DFT results

AlHf5Rh4 [P4/mmm] was studied in PET-OMat-S (machine-learned potential), where its G_H equals 37.40 GPa, its Young's modulus (Voigt–Reuss–Hill average) equals 103.9 GPa, its elastic stiffness coefficient c11 equals 195.2 GPa, its elastic stiffness coefficient c12 equals 175.8 GPa, its elastic stiffness coefficient c13 equals 104.9 GPa and its elastic stiffness coefficient c33 equals 240.0 GPa.